Simulation summary

| compound | symmetry | case | functional | result |
|---|---|---|---|---|
| tetragonal BaCu2As2 | P4/mmm | at the lattice parameters of BaPd2As2 | PBEsol | product of resistivity and electron mean free path along the c direction 11.97 10⁻¹⁶ Ω m² |
| tetragonal MgMoPt6 | P4/mmm | - | EAM (force field) | frequency of the lowest Γ-point optical mode (negative values denote imaginary frequencies) 65.38 1/cm |
| orthorhombic Fe3GaGe2 | Cmmm | - | r2SCAN | volume 14.6 Å3/atom |
| trigonal Mg2SeI2 | P-3m1 | - | RS-DDH | computed bandgap energy 3.76 eV |
| monoclinic Rb2H2S | C2/c | - | r2SCAN | mean distance d_avg of the 18 nearest atoms from the Rb site 3.551 Å |
| tetragonal MgGa2SiO6 | I4/m | - | MS-PBEl | computed lowest direct bandgap 0.729 eV |
| orthorhombic NbW2RuC4 | Cmm2 | - | PBEsol | Θ_D (elastic) 682.1 K |
| cubic NaIr2 | Fd-3m | - | vdW-DF3-opt1 | D(E) averaged from about 0.2 eV below to about 0.2 eV above E_F 1.764 states/eV per atom |
| orthorhombic BaSr3Bi2O | Immm | - | PBEsol | E_f -1.48 eV per atom |
| orthorhombic Mo2RhAg | Pmmm | - | PET-OMat-S (machine-learned potential) | E_f 0.21 eV per atom |
| orthorhombic Ta2NbAl9 | Fmmm | - | optB88-vdW | E_f -0.36 eV per atom |
| orthorhombic GaAlBAs3 | Imm2 | - | r2SCAN | E_f -0.22 eV per atom |